Simulation summary

| Crystal | Symmetry | System | Functional | Remark | Valence band maximum below the vacuum level [eV] |
|---|---|---|---|---|---|
| C6O3N6 | P63/m, #176 | (10-11)-oriented surface | r²SCAN+rVV10 | - | 7.59 |
| chalcopyrite copper gallium telluride | - | (110)-oriented surface | r²SCAN+rVV10 | - | 4.88 |
| SrSiN2 | P21/c, #14 | (100)-oriented surface | r²SCAN+rVV10 | - | 2.34 |
| LiTlHPO3 | C2 | (100) surface | r²SCAN+rVV10 | - | 5.81 |
| ErBa2O3Cl | P4/nmm, #129 | (001)-oriented surface | r²SCAN | 4f levels left out | 5.87 |
| Ni5Na4O10 | P-1, #2 | (2-21)-oriented surface | r²SCAN+U+rVV10 | - | 4.96 |
| neodymium indate perovskite | - | (121)-oriented surface | r²SCAN | 4f levels left out | 6.19 |
| V2Sc4O9 | P-3c1, #165 | (01-12)-oriented surface | r²SCAN | - | 3.46 |
| IrSiTe | Pbca, #61 | (001)-oriented surface | r²SCAN | - | 5.48 |
| RbYO2 | R-3m | (10-14) surface | r²SCAN | - | 3.75 |
| CuBi2KS4 | Cmc21, #36 | (130)-oriented surface | r²SCAN+rVV10 | - | 4.43 |
| BeZnO2 | Pna21, #33 | (100)-oriented surface | r²SCAN | - | 6.43 |